Simulation summary

Calculations on the (100) tetragonal CrSnO4 surface in I-4m2, No. 119 (film thickness 3.8 Å) with HSE yield a magnetic moment of 0.33 μB/atom.
Calculations on a 2D form of hexagonal InGaSeTe in P6_3mc, No. 186 (1 layer thick) with HISS+SOC (remark: doubtful) yield an ionization potential of 6.38 eV.